DFT results

NbTe4W (Pmn2_1) by DFT (LDA) → DOS near E_F (about ±0.4 eV) 0.372 states/eV per atom